Simulation summary

With GFN1-xTB (tight binding), we obtain for inverse spinel magnesium gallium oxide (Imma, orthorhombic) a V/N of 11 Å3/atom. Calculations on InGaTe2 (I222, orthorhombic) ((001) biaxial strain, ε = -1.5%) with PET-MAD-S 1.6 (machine-learned potential) (remark: without LO-TO splitting) yield a highest Γ-point phonon frequency of 211 cm⁻¹. With GGA-PBEsol, we obtain for AlIn2GaO6 (R3, rhombohedral) a density ρ of 6.439 g/cc, an average nearest-neighbor distance of 1.977 Å, a unit-cell edge length a of 5.236 Å, a unit cell dimension c of 13.76 Å and a ⟨d⟩ from the Al site to its 6 NNs of 1.949 Å. Calculations on TaW2TiSe8 (Pmm2) with DFT-LDA (remark: doubtful: it includes the strain energy of another functional's geometry) yield a formation energy from the elements of -0.7 eV/atom. Calculations on MnZnO2 (P3m1, trigonal) with MACE-MPA-0 (machine-learned potential) (remark: not the ground state) yield a wavenumber of the lowest-lying optical phonon at the Brillouin zone centre (negative if imaginary) of 55.98 cm⁻¹. Calculations on Hf2AuCuSi4 (P-4m2, tetragonal) ((110) biaxial strain, ε = +1.6%) with PET-MAD-S 1.6 (machine-learned potential) yield a strain energy of 6.214 meV/atom and an average of the two in-plane principal stresses (tension taken as positive) of 3.848 GPa. With r²SCAN, we obtain for orthorhombic indium(II) sulfide (input structure in space group 58, Pnnm) (remark: doubtful: it relaxed to a cell whose proportions differ from the given one's by over 8%) a calculated energy band gap of 1.8 eV. Experimentally, InS (Pnnm) has a band gap of 2.07 eV (β, orthorhombic, indirect). Calculations on CuAlCl2Br2 (Cm, monoclinic) (-2% uniaxial strain parallel to [010]) with DFT-LDA yield a strain energy of 2.389 meV/atom and a uniaxial stress σ (positive in tension) of -1.762 GPa.